Simulation summary

CSi3 (R3m) was studied in PBE, where its lattice constant a equals 3.412 Å, its lattice constant c equals 17.73 Å, its density equals 2.683 g/cm³, its mean distance to the nearest neighbour equals 2.035 Å and its shortest distance between two atoms equals 1.924 Å.
Janus PtSSe (P3m1) was studied in PBE+D3(BJ), where its lattice constant a equals 3.678 Å, its lattice constant c equals 4.704 Å, its density equals 9.226 g/cm³, its mean distance to the nearest neighbour equals 2.450 Å and its mean spacing of the layers equals 4.704 Å.